Calculated properties

| Compound | Case | Method | Remark | Result |
|---|---|---|---|---|
| initially bare Si(100), with buckled dimers (p(2×2)), then modified (added HCl: 3.4 per nm²) | recoil ejection of Cl from the surface, kick along the outward normal to the Cl atom, which has 1 Cl-Si bond to the surface and is outermost, 1.18 nm² cell at 0 K | PBEsol on r2SCAN geometries | the same calculation in r2SCAN missed its lab check on differences between elements' cohesive energies | rigid dissociation energy for loss of neutral Cl (no atoms relaxed) 4.38 eV |
| α-quartz SiO2(0001) with 9.7 geminal silanols per nm², then modified (added HCl: 0.7 per nm²) | recoil ejection of HCl from the surface, kick along the outward normal to the group HCl as a whole, which has no covalent bonds to the surface and whose Cl is outermost, 1.44 nm² cell at 0 K | HSE06 on r2SCAN geometries | not checked against measurements | energy required to fully detach neutral HCl without re-optimisation of either fragment 0.47 eV |